Simulation summary

Formula  Case  Method  Remark  ⁷¹Ga quadrupolar coupling constant C_Q [MHz]
amorphous indium gallium zinc oxide with an atomic ratio of In:Ga:Zn = 1:3:2  Ga atom (bonded to 4 O; 3.42 Å from the defect) at interstitial H (charge -1; as H on metal; nearest metals Ga at 1.6 Å, Ga at 2.5 Å, Zn at 2.8 Å, Zn at 2.9 Å and Zn at 3.4 Å)  LAK on r²SCAN geometries  such values missed their lab check; a learned potential made the glass; usually not the lowest form at this charge; includes a lasting rearrangement of the glass  -8.8